DFT results

Formula	Case	Functional	Distance between the central Al and the leaving Sb [Å]	Imaginary frequency magnitude [cm-1]	d(Al–O) of the forming bond [Å]	Forming bond–leaving group bond angle [deg]
first TS of the aqueous AlCl2(H2O)-SbH2 + H3PO4 reaction (Al-Sb bond breaking, cluster model of AlSb)	3 further explicit waters, etchant at 1 mol/L, a path on which the metal first binds the new group; at this point: Al-O forms and H transfer	B3LYP-D4/C-PCM	2.679	472	2.216	82